r2SCAN+rVV10 gives Sn(100) on Ta₃N₅(110) a film–substrate separation of 2.20 Å.